Calculated properties

compound, space group, case, method, result
Cs₂NaN₃H₆, "P4₂/m, no. 84", -, r2SCAN, effective mass of holes in the a–b plane 3.7 m₀; hole effective mass along c 18 m₀
SnGaAu₄Sb₂, "I4/mmm, no. 139", 121Sb Mössbauer parameters, r2SCAN, isomeric shift of Sb referred to InSb -1.56 mm/s; Sb Mössbauer quadrupole coupling constant e²qQ -1.50 mm/s; electric field gradient V_zz at Sb 3.42 ×10²¹ V/m²; EFG asymmetry (Sb) 0.00
Pt₃PdZr₄, "Pm, no. 6", -, r2SCAN, Zr 4d orbital occupancy per atom 2.9; barycentre of the filled part of the Zr 4d band referenced to the Fermi energy -2.64 eV; Pd 4d orbital occupancy per atom 9.2; barycentre of the filled part of the Pd 4d band referenced to the Fermi energy -3.91 eV; Pt 5d orbital occupancy per atom 8.8; barycentre of the filled part of the Pt 5d band referenced to the Fermi energy -4.15 eV
BiAs₂S₄, "P1, no. 1", -, r2SCAN+rVV10, average net Bader charge per Bi atom 1.35 e; average net Bader charge per As atom 0.75 e; average net Bader charge per S atom -0.71 e
Cr2PaTiO8, I-4m2, -, r2SCAN+U, calculated minimum direct energy gap 1.24 eV; calculated E_gap with SO coupling 0.99 eV
Ba2Co(OH)6, P21/c, -, r2SCAN+U, electric field gradient V_zz at Ba 5.77 ×10²¹ V/m²; EFG asymmetry (Ba) 0.57; magnitude of C_Q(Ba) 32.9 MHz; highest nuclear quadrupole resonance frequency of barium 17.3 MHz; electric field gradient V_zz at Co 10.1 ×10²¹ V/m²; EFG asymmetry (Co) 0.16
Al₃Sr₂Ge, "R3̄m, no. 166", -, r2SCAN, hyperbolic window width 0.00 eV; mean imaginary dielectric constant ε₂ due to interband transitions at wavelengths of 800 to 2500 nm 43
Zn₆MgCa₁₂, "Im3̄, no. 204", -, r2SCAN, volume-normalized absorption cross section of a small nanosphere in water (400–700 nm) 57 μm²/μm³; volume-normalized absorption cross section of a small nanosphere in water (700–1350 nm) 4.1 μm²/μm³